Computed values

Task: estimate the PBE result for the (001) surface of TiAl2 in I41/amd (6.1 Å film) (remark: doubtful).
Answer: electronic density of states near the Fermi level (within about 0.2 eV) 0.433 states/eV per atom